amorphous SiO2 with 4.1 OH per nm², reaction O-H* + HfCpCl3 → O-HfCl3* + CpH (HfCpCl3 = trichloro(cyclopentadienyl)hafnium) at a full inhibitor layer of (dimethylamino)trimethylsilane (bound by SiMe3(NMe2) + H* → SiC3H9* + C2H7N; 2.8 per nm²), less one molecule per cell,, 1.45 nm² cell, gas at 10 Pa
functional: transition-state theory on ωB97M-V//r²SCAN+rVV10
remark: not checked against measurements; one patch of a glass that a learned potential made; the slab has a lower form; with estimated vibrations
log10 of the first-order rate constant for reaction of the adsorbed species, in s⁻¹, at 250 °C: -3.6